{"formula": "bare Si(100), with buckled dimers (p(2×2))", "case": "reaction N2H4 → NHNH2* + H* (dissociative adsorption), 1.18 nm² cell", "xc": "r2SCAN+rVV10", "length of the new H-Si bond in the product [Å]": 1.49, "length of the new N-Si bond in the product [Å]": 1.73}
{"formula": "Si0.5Ge0.5(100)-(2×1), with one Cl on each dimer atom", "case": "reaction Cl* + B2H6 → H* + B2H5Cl, 1.22 nm² cell", "xc": "r2SCAN+rVV10", "remark": "one random arrangement of the alloy", "length of the new H-Si bond in the product [Å]": 1.49}
{"formula": "otherwise clean Si(001)-(2×1) with one C substituent in the nearest equivalent top site unbonded to the site", "case": "reaction BH2* → BH* + H* (decomposition of an adsorbed fragment; the group's H moves to a surface Si atom that is three or more bonds from its site, and its B atom bonds to a surface Si atom that is bonded to its site) at the two atoms of one dimer (Si-BH2 and Si-H), 2.36 nm² cell", "xc": "r2SCAN+rVV10", "remark": "the reference surface relaxed to a lower form; the surface rearranged as it relaxed", "length of the new H-Si bond in the product [Å]": 1.49, "length of the new B-Si bond in the product [Å]": 1.98}
{"formula": "otherwise clean Si(001)-2×1, with one P atom just under the site", "case": "reaction SiH2Cl* → SiHCl* + H* (decomposition of an adsorbed fragment; the group's H moves to a surface Si atom that is three or more bonds from its site, and its Si atom bonds to a surface Si atom that is two bonds from its site) at the two atoms of one dimer (Si-SiH2Cl and Si-Cl), 2.36 nm² cell", "xc": "r2SCAN+rVV10", "remark": "a bare dimer is flat rather than buckled in some state; its electronic state is in doubt", "length of the new H-Si bond in the product [Å]": 1.49, "length of the new Si-Si bond in the product [Å]": 2.42}